According to DFT-HSE06, Cd3BeO4 (Pmn21) has a calculated bandgap of 1.84 eV.